Simulation summary

compound; case; functional; remark; result
bare W(110); "reaction HfCp(NMe2)3 → C11H22HfN3* + H* (by C-H scission; HfCp(NMe2)3 = (cyclopentadienyl)tris(dimethylamido)hafnium) at a full inhibitor layer of benzotriazole (bound by benzotriazole → C6H5N3*; 2.0 per nm²), less one molecule per cell,, 1.48 nm² cell, gas at 10 Pa"; transition-state theory on r²SCAN+rVV10; "not checked against measurements; with estimated vibrations"; "Arrhenius Ea of the reaction from the adsorbed state at 250 °C 1.12 eV; log10 of the attempt frequency for reaction from the adsorbed state in s⁻¹ at 250 °C 13.1; log10 k_fwd (k_fwd in s⁻¹, adsorbed reactant) at 250 °C 2.3; log10(k_rev/s⁻¹) at 250 °C 0.9; log10 of the reactive sticking coefficient at 250 °C 0.0"
amorphous TiO2 with 4.1 OH per nm²; "reaction O-H* + Ru(EtCp)2 → O-Ru(EtCp)* + EtCpH (Ru(EtCp)2 = bis(ethylcyclopentadienyl)ruthenium) at a full inhibitor layer of trimethoxy(propyl)silane (bound by Si(nPr)(OMe)3 + H* → SiC5H13O2* + CH4O; 2.0 per nm²), less one molecule per cell,, 1.46 nm² cell, gas at 10 Pa"; transition-state theory on rev-vdW-DF2//r²SCAN+rVV10; "not checked against measurements; one patch of a glass that a learned potential made; with estimated vibrations"; "Arrhenius Ea of the reaction from the adsorbed state at 250 °C 1.58 eV; log10 k_fwd (k_fwd in s⁻¹, adsorbed reactant) at 250 °C -2.1; log10(k_rev/s⁻¹) at 250 °C 5.3; Ea,des of the gaseous product at 250 °C (Arrhenius) 1.66 eV; log10 of the desorption rate constant of the gaseous product in s⁻¹ at 250 °C 2.3; log10 of the site-normalised forward rate (s⁻¹) at 250 °C, reverse step neglected -9.3"
bare ruthenium(0001); "reaction HfCp(NMe2)3 → C11H22HfN3* + H* (by C-H scission; HfCp(NMe2)3 = (cyclopentadienyl)tris(dimethylamido)hafnium) at a full inhibitor layer of C6H6 (bound by C6H6 → C6H6*; 2.5 per nm²), 1.57 nm² surface unit cell, gas-phase pressure of 10 Pa"; transition-state theory on rev-vdW-DF2//r²SCAN+rVV10; "not checked against measurements; the inhibitors move aside, over an unknown barrier; with estimated vibrations"; "Arrhenius Ea of the reaction from the adsorbed state at 250 °C 1.54 eV; log10 k_fwd (k_fwd in s⁻¹, adsorbed reactant) at 250 °C -6.5; log10 of the reactive sticking coefficient at 250 °C -20.0"
amorphous HfO₂ film surface with an areal OH density of 6.7/nm²; "reaction O-H* + Hf(NMe2)4 → O-Hf(NMe2)3* + HNMe2 (Hf(NMe2)4 = tetrakis(dimethylamido)hafnium) at a full inhibitor layer of (diethylamino)trimethylsilane (bound by SiMe3(NEt2) + H* → SiC3H9* + C4H11N; 2.5 per nm²), less one molecule per cell,, 1.19 nm² surface unit cell, gas-phase pressure of 10 Pa"; transition-state theory on optB88-vdW//r²SCAN+rVV10; "not checked against measurements; from a constrained structure, not a true saddle; one patch of a glass that a learned potential made; the top may be a constrained point on the way into the layer; with estimated vibrations"; "Arrhenius Ea of the reaction from the adsorbed state at 250 °C 0.35 eV; log10 k_fwd (k_fwd in s⁻¹, adsorbed reactant) at 250 °C 8.7; log10(k_rev/s⁻¹) at 250 °C 12.7; log10 of the reactive sticking coefficient at 250 °C -0.1"
a-Si₃N₄ with an areal density of 4.3 per nm² for NH₂ and 4.3 per nm² for NH; reaction AlH3(NMe3) → AlH3* + NMe3 (AlH3(NMe3) = trihydrido(trimethylamine)aluminium), 1.16 nm² surface unit cell, gas-phase pressure of 10 Pa; transition-state theory on HSE06-D3(BJ)//r²SCAN+rVV10; "r2SCAN+rVV10 missed its lab check on sticking probabilities; its edge-sharing tetrahedra may be unusually reactive; one patch of a glass that a learned potential made; the saddle may be that of another motion; the slab has a lower form"; "Arrhenius Ea of the reaction from the adsorbed state at 250 °C 0.34 eV; log10 k_fwd (k_fwd in s⁻¹, adsorbed reactant) at 250 °C 10.5; log10(k_rev/s⁻¹) at 250 °C 10.6; log10 of the reactive sticking coefficient at 250 °C 0.0"
clean (100)-oriented TiN surface; "reaction RuCp2 → C10H9Ru* + H* (by C-H scission, with the H going to the surface's N; RuCp2 = bis(cyclopentadienyl)ruthenium) at a full inhibitor layer of pyridine (bound by pyridine → C5H4N* + ½ H2; 4.5 per nm²), 1.78 nm² surface unit cell, gas-phase pressure of 10 Pa"; transition-state theory on rev-vdW-DF2//r²SCAN+rVV10; "not checked against measurements; from a constrained structure, not a true saddle; with estimated vibrations"; "Arrhenius Ea of the reaction from the adsorbed state at 250 °C 4.04 eV; log10 k_fwd (k_fwd in s⁻¹, adsorbed reactant) at 250 °C -26.2; log10 of the reactive sticking coefficient at 250 °C -38.4"
amorphous Ta₂O₅ film surface with an areal OH density of 4.7/nm²; "reaction O-H* + Ru(tmm)(CO)3 → O-Ru(CO)3(tmm·H)* (Ru(tmm)(CO)3 = tricarbonyl(trimethylenemethane)ruthenium) at a full inhibitor layer of bis(dimethylamino)dimethylsilane (bound by SiMe2(NMe2)2 + H* → SiC4H12N* + C2H7N; 3.1 per nm²), less one molecule per cell,, 1.27 nm² surface unit cell, gas-phase pressure of 10 Pa"; transition-state theory on rev-vdW-DF2//r²SCAN+rVV10; "not checked against measurements; from a constrained structure, not a true saddle; one patch of a glass that a learned potential made; the slab has a lower form; with estimated vibrations"; "Arrhenius Ea of the reaction from the adsorbed state at 250 °C 1.00 eV; log10 k_fwd (k_fwd in s⁻¹, adsorbed reactant) at 250 °C 3.3; log10(k_rev/s⁻¹) at 250 °C 7.8; log10 of the site-normalised forward rate (s⁻¹) at 250 °C, reverse step neglected -7.2"
amorphous SiO₂ film surface with an areal OH density of 4.1/nm²; "reaction O-H* + Ti(NMe2)4 → O-Ti(NMe2)3* + HNMe2 (Ti(NMe2)4 = tetrakis(dimethylamido)titanium) at a full inhibitor layer of bis(dimethylamino)dimethylsilane (bound by SiMe2(NMe2)2 + H* → SiC4H12N* + C2H7N; 2.1 per nm²), less one molecule per cell,, 1.45 nm² surface unit cell, gas-phase pressure of 10 Pa"; transition-state theory on rev-vdW-DF2//r²SCAN+rVV10; "not checked against measurements; one patch of a glass that a learned potential made; the reference layer relaxed to a lower form; the slab has a lower form; with estimated vibrations"; "Arrhenius Ea of the reaction from the adsorbed state at 250 °C 0.05 eV; log10 k_fwd (k_fwd in s⁻¹, adsorbed reactant) at 250 °C 11.3; log10(k_rev/s⁻¹) at 250 °C 8.7; log10 of the reactive sticking coefficient at 250 °C -2.4"